DFT results

Q: What does LDA give for Ti₂RuBe in P4/mmm?
A: The D(E) averaged from about 0.4 eV below to about 0.4 eV above E_F is 0.504 states/eV per atom.

Task: estimate the r²SCAN+SOC result for MgLi₂GeSe₄ in I-4.
Answer: volume per atom 24.4 Å3/atom